Computed values

MACE-MPA-0 (machine-learned potential) predicts that Pb substituting for Ge (Pb<sub>Ge</sub>) in Sc<sub>4</sub>GeS<sub>2</sub> in P2<sub>1</sub>/m, #11 (1 in every 4 substituted) has a substitution energy of 0.98 eV.